- Sr2Pt4In3Sb (space group P-4m2): r2SCAN mean Bader basin volume (Sr) 19.5 Å³, mean Bader basin volume (Pt) 27.9 Å³, mean Bader basin volume (In) 19.8 Å³, mean Bader basin volume (Sb) 24.3 Å³
- Cu2LaO2PuS2 (space group P4mm): r2SCAN mean Bader basin volume (La) 18.8 Å³, mean Bader basin volume (Cu) 12.5 Å³, mean Bader basin volume (Pu) 18.6 Å³, mean Bader basin volume (O) 12.2 Å³, mean Bader basin volume (S) 22.2 Å³
- C22H28Ag2N4O10S2 (space group P-1): r2SCAN+rVV10 mean Bader basin volume (Ag) 23.0 Å³, mean Bader basin volume (C) 10.2 Å³, mean Bader basin volume (O) 18.4 Å³, mean Bader basin volume (N) 12.7 Å³, mean Bader basin volume (H) 4.8 Å³, mean Bader basin volume (S) 4.9 Å³
- Al4Au3Ba2Ga (space group P-4m2): r2SCAN mean Bader basin volume (Ba) 25.3 Å³, mean Bader basin volume (Au) 34.3 Å³, mean Bader basin volume (Ga) 24.6 Å³, mean Bader basin volume (Al) 12.1 Å³
- Na3InPu3Se8 (space group R-3m): r2SCAN+rVV10 mean Bader basin volume (Na) 9.6 Å³, mean Bader basin volume (In) 17.0 Å³, mean Bader basin volume (Pu) 20.9 Å³, mean Bader basin volume (Se) 37.0 Å³
- CeCoOs (space group Imma): r2SCAN mean Bader basin volume (Ce) 17.9 Å³, mean Bader basin volume (Co) 13.4 Å³, mean Bader basin volume (Os) 19.4 Å³
- Al12FMg16 (space group Cm): r2SCAN mean Bader basin volume (Mg) 8.4 Å³, mean Bader basin volume (Al) 35.4 Å³, mean Bader basin volume (F) 13.8 Å³
- AlSn3Y4 (space group Pmm2): r2SCAN mean Bader basin volume (Y) 18.4 Å³, mean Bader basin volume (Al) 29.4 Å³, mean Bader basin volume (Sn) 37.6 Å³
- BaNb2O6 (space group P4/m): r2SCAN mean Bader basin volume (Ba) 22.8 Å³, mean Bader basin volume (Nb) 9.0 Å³, mean Bader basin volume (O) 14.1 Å³
- O7Pb2Rb2Ti2 (space group P-3m1): r2SCAN mean Bader basin volume (Rb) 26.0 Å³, mean Bader basin volume (Pb) 30.6 Å³, mean Bader basin volume (Ti) 8.6 Å³, mean Bader basin volume (O) 18.2 Å³
- Sc2Ti (space group C2/m): r2SCAN mean Bader basin volume (Sc) 17.0 Å³, mean Bader basin volume (Ti) 33.1 Å³
- GaS4Ti2 (space group Fd-3m): r2SCAN mean Bader basin volume (Ga) 13.1 Å³, mean Bader basin volume (Ti) 10.0 Å³, mean Bader basin volume (S) 24.7 Å³
- Br6Cu2PdRb2 (space group C2/m): r2SCAN+rVV10 mean Bader basin volume (Rb) 28.4 Å³, mean Bader basin volume (Cu) 14.9 Å³, mean Bader basin volume (Pd) 21.1 Å³, mean Bader basin volume (Br) 33.9 Å³
- MgAu7 (space group I4/mmm): r2SCAN mean Bader basin volume (Mg) 5.5 Å³, mean Bader basin volume (Au) 19.1 Å³
- AmF6Fr2 (space group P-3m1): r2SCAN mean Bader basin volume (Fr) 38.7 Å³, mean Bader basin volume (Am) 16.0 Å³, mean Bader basin volume (F) 17.0 Å³
- AgCaMg (space group P-62m): r2SCAN mean Bader basin volume (Ca) 15.8 Å³, mean Bader basin volume (Mg) 12.4 Å³, mean Bader basin volume (Ag) 46.3 Å³
- Ga5Ir2Y (space group Immm): r2SCAN mean Bader basin volume (Y) 16.3 Å³, mean Bader basin volume (Ir) 23.6 Å³, mean Bader basin volume (Ga) 15.4 Å³
- SrAu2Ga (space group Pnma): r2SCAN mean Bader basin volume (Sr) 18.5 Å³, mean Bader basin volume (Au) 26.8 Å³, mean Bader basin volume (Ga) 16.6 Å³
- ZrFePt6 (space group P4/mmm): r2SCAN mean Bader basin volume (Zr) 11.2 Å³, mean Bader basin volume (Fe) 9.8 Å³, mean Bader basin volume (Pt) 17.1 Å³
- ZrPd12Au6 (space group R-3): r2SCAN mean Bader basin volume (Zr) 12.2 Å³, mean Bader basin volume (Pd) 15.6 Å³, mean Bader basin volume (Au) 17.3 Å³
- Cl8CsScSn2 (space group P-3): r2SCAN+rVV10 mean Bader basin volume (Cs) 38.8 Å³, mean Bader basin volume (Sc) 9.4 Å³, mean Bader basin volume (Sn) 23.6 Å³, mean Bader basin volume (Cl) 32.0 Å³
- Ba3Ca2Sr3 (space group Immm): r2SCAN mean Bader basin volume (Ba) 50.3 Å³, mean Bader basin volume (Sr) 56.5 Å³, mean Bader basin volume (Ca) 67.3 Å³
- Ag3Au12Sb (space group P4/mmm): r2SCAN mean Bader basin volume (Ag) 15.2 Å³, mean Bader basin volume (Au) 18.5 Å³, mean Bader basin volume (Sb) 19.3 Å³
- AgInPtRh (space group F-43m): r2SCAN mean Bader basin volume (Rh) 16.8 Å³, mean Bader basin volume (Pt) 19.3 Å³, mean Bader basin volume (Ag) 14.9 Å³, mean Bader basin volume (In) 14.3 Å³